{"compound": "single molybdenum adatom on Co(0001) whose surface layer is a quarter Ta", "method": "RPBE", "remark": "the added element's arrangement is assumed", "distance to the closest Co atom at the transition state for the easiest surface hop [Å]": 2.10, "height h at the TS of the most favorable hop, above the top atom of the clean surface [Å]": 1.54, "Bader partial charge at the lowest-barrier hop's transition state [e]": 0.14, "absolute Hirshfeld spin moment of the adatom at the saddle point of the easiest hop [μB]": 0.63}